{"formula": "SnZnSSe", "case": "sheet, +2% uniaxial strain in its plane, at right angles to a shortest lattice vector, other dimensions held", "xc": "DFT-PBEsol", "remark": "doubtful", "ionisation energy [eV]": 5.02}
{"formula": "tetragonal Ge2Si", "sg": "I-4m2", "case": "(001)-plane biaxial strain: +2%", "xc": "GFN1-xTB (tight binding)", "strain energy Es [meV/atom]": 6.259, "mean in-plane stress (negative in compression) [GPa]": 2.071}
{"formula": "cubic HfTi3C4", "sg": "P-43m", "xc": "PET-OMAD-S (machine-learned potential)", "minimum optical phonon frequency ω_min at the Γ point (imaginary modes negative) [cm-1]": 149.2}
{"formula": "cubic CoPtAl", "sg": "F-43m", "xc": "LAK", "net spin moment [μB/atom]": 0.75}
{"formula": "YScIn2N4", "sg": "Cm", "case": "+4.5% shear strain between [001] and [010]", "xc": "GLLB-SC", "theoretical energy band gap [eV]": 2.15}
{"formula": "trigonal InGaSb2", "sg": "P3m1", "case": "(0001)-plane biaxial strain: -1%", "xc": "PW91", "strain energy Es [meV/atom]": 2.322, "mean in-plane stress (negative in compression) [GPa]": -0.944}
{"formula": "MgZnO2", "sg": "Cm", "xc": "DFT-PBEsol", "volume [A^3/atom]": 11.9}
{"formula": "trigonal TiMoS2Se2", "sg": "P3m1", "case": "at the lattice parameters of WMoS2Se2", "xc": "optB88-vdW", "density of states N(E) averaged over approximately EF ± 0.2 eV [states/eV per atom]": 0.221}